Computed values

[DFT-r2SCAN] glassy Si₀.₇₅Ba₀.₁Ti₀.₀₉B₀.₀₆O₁.₈₇ (remark: a learned potential made the glass): εs = 5.60
[DFT-r2SCAN] glassy Ta₀.₃₅Hf₀.₃Si₀.₂₉Zr₀.₀₆O₂.₁₇₅ (remark: a learned potential made the glass): εs = 12.7
[DFT-r2SCAN] amorphous Si65B27La8 oxynitride with 24% N (remark: a learned potential made the glass): εs = 6.38
[r²SCAN with HSE06's shift] glassy Ge₀.₀₅Se₀.₈₉S₀.₀₆ (remark: a learned potential made the glass; this method failed a lab check: Tauc gap, between like materials): calculated E_Tauc = 1.54 eV
[DFT-r2SCAN] glassy Sn₀.₆₃Ga₀.₃₂Zn₀.₀₅O₁.₇₉ (remark: a learned potential made the glass): εs = 14.0
[DFT-r2SCAN] glassy Ta₀.₇₆Ti₀.₂₄O₂.₃₈ (remark: a learned potential made the glass): εs = 21.3
[DFT-r2SCAN] glassy Si₀.₆₉Zr₀.₁₆Al₀.₁₅O₁.₉₂₅ (remark: a learned potential made the glass): εs = 5.92
[DFT-r2SCAN] amorphous As34Ge19Te27Se20 (remark: a learned potential made the glass): εs = 15.1
[r²SCAN with HSE06's shift] glassy AlSiOxNy (Al:Si = 54:46, O:N = 89:11) (remark: a learned potential made the glass): calculated E_Tauc = 5.90 eV, n at 633 nm = 1.638
[r²SCAN with HSE06's shift] glassy Al₀.₂₉Ti₀.₂₇Zr₀.₂₅La₀.₁₉O₁.₇₆ (remark: a learned potential made the glass): calculated E_Tauc = 4.52 eV, n at 633 nm = 2.081
[DFT-r2SCAN] glassy Hf₀.₄₄Al₀.₂₈Ti₀.₂₈O₁.₈₆ (remark: a learned potential made the glass): εs = 19.4
[DFT-r2SCAN] glassy Si₀.₈₄La₀.₁₆O₁.₉₂ (remark: a learned potential made the glass): εs = 5.90
[r²SCAN+rVV10] glassy SiOxNy (O:N = 61:39) (remark: a learned potential made the glass): density (d) = 2.713 g/cm^3, Young's modulus of elasticity = 147 GPa, average cation CN = 4.00, mean nearest-neighbour bond distance = 1.679 Å, formation energy per atom (E_form) = -2.11 eV per atom
[r²SCAN with HSE06's shift] amorphous Ge25Sb17As14Se44 (remark: a learned potential made the glass): n at 1550 nm = 3.758
[r²SCAN with HSE06's shift] amorphous Sb36Ge22S42 (remark: a learned potential made the glass): n at 1550 nm = 3.648
[DFT-r2SCAN] amorphous Fe62Co21Zr17 (remark: a learned potential made the glass): density (d) = 7.695 g/cm^3, average number of nearest neighbors per atom = 12.6, mean nearest-neighbour bond distance = 2.681 Å, formation energy per atom (E_form) = 0.0232 eV per atom
[r²SCAN+rVV10] glassy Si₀.₄₄Te₀.₃₈Se₀.₁₈ (remark: a learned potential made the glass): density (d) = 3.891 g/cm^3, Young's modulus of elasticity = 24.5 GPa, average number of nearest neighbors per atom = 2.89, mean nearest-neighbour bond distance = 2.440 Å, formation energy per atom (E_form) = -0.0717 eV per atom
[r²SCAN+rVV10] glassy Ge₀.₃₃Te₀.₃₈Se₀.₂₉ (remark: a learned potential made the glass): density (d) = 4.890 g/cm^3, Young's modulus of elasticity = 19.7 GPa, average number of nearest neighbors per atom = 2.68, mean nearest-neighbour bond distance = 2.538 Å, formation energy per atom (E_form) = -0.0550 eV per atom
[DFT-r2SCAN] glassy Ti₀.₅₁Al₀.₄₉O₁.₇₅₅ (remark: a learned potential made the glass): εs = 17.5
[DFT-r2SCAN] amorphous Ni56Fe29B15 (remark: a learned potential made the glass): density (d) = 8.148 g/cm^3, average number of nearest neighbors per atom = 12.1, mean nearest-neighbour bond distance = 2.438 Å, formation energy per atom (E_form) = -0.0191 eV per atom
[r²SCAN+rVV10] glassy Hf₀.₅₃Zr₀.₄₇Ox (remark: a learned potential made the glass): density (d) = 7.594 g/cm^3, Young's modulus of elasticity = 144 GPa, average cation CN = 6.47, mean nearest-neighbour bond distance = 2.113 Å, formation energy per atom (E_form) = -3.70 eV per atom
[DFT-r2SCAN] glassy ZrO2-Ta2O5-HfO2 (molar ratio 61:22:17.1) (remark: a learned potential made the glass): εs = 20.9
[r²SCAN with HSE06's shift] amorphous Ge84Ba16 oxide (remark: a learned potential made the glass): calculated E_Tauc = 4.56 eV, n at 633 nm = 1.733
[r²SCAN with HSE06's shift] glassy H-Si-C-N (27 at.% Si, 24 at.% C and 5 at.% N, balance H, density 2.142 g/cm³) (remark: a learned potential made the glass; this method failed a lab check: refractive index): n at 633 nm = 2.156
[r²SCAN with HSE06's shift] glassy Si₀.₄₉Al₀.₂₉B₀.₂₂O₁.₇₄₅ (remark: a learned potential made the glass): calculated E_Tauc = 6.95 eV, n at 633 nm = 1.486
[r²SCAN with HSE06's shift] glassy Ge₀.₄₅As₀.₁₆Se₀.₃₉ (remark: a learned potential made the glass): n at 1550 nm = 3.875
[DFT-r2SCAN] glassy Si–C (58 at.% Si and 42 at.% C, density 2.506 g/cm³) (remark: a learned potential made the glass): εs = 15.8
[DFT-r2SCAN] glassy Ge₀.₂₂As₀.₂₆Se₀.₅₂ (remark: a learned potential made the glass): εs = 10.9
[DFT-r2SCAN] glassy Hf₀.₇₄Si₀.₁₈Mg₀.₀₈O₁.₉₂ (remark: a learned potential made the glass): εs = 16.3
[r²SCAN+rVV10] glassy Ta₀.₇₄Ge₀.₂₆O₂.₃₇ (remark: a learned potential made the glass): density (d) = 6.701 g/cm^3, Young's modulus of elasticity = 88.1 GPa, average cation CN = 5.27, mean nearest-neighbour bond distance = 1.911 Å, formation energy per atom (E_form) = -2.71 eV per atom
[DFT-r2SCAN] glassy Zn₀.₈Si₀.₂O₁.₂ (remark: a learned potential made the glass): εs = 11.1
[r²SCAN with HSE06's shift] glassy Hf₀.₄₂Zr₀.₃₆Ti₀.₂₂O₂ (remark: a learned potential made the glass): calculated E_Tauc = 4.36 eV, n at 633 nm = 2.198